Computed values

With GGA-PBEsol, we obtain for NiAs-type SnCu in #194 ([0001] axis strained uniaxially by +1%) a lowest optical phonon at the zone centre (negative if imaginary) of 114.7 cm⁻¹. Calculations on orthorhombic MgSiN2 in Pna21 (+2.4% biaxial strain in the (010) plane) with GGA-PBEsol yield an energy relative to the unstrained cell of 10.83 meV/atom and a mean in-plane stress, positive in tension of 6.822 GPa.